## α-Al2O3 in R-3c, Pd on Al's site, charge -1, spin 1, about C3 symmetry, nucleus: Al with 6 O at 1.79 to 2.01 Å, 3.22 Å from the atom with the most spin, mean of 3 alike
HSE06 results
e²qQ/h of ²⁷Al: -5.00 MHz
asymmetry of the EFG tensor: 0.59
net spin within the atom's Voronoi cell: 0.001 electrons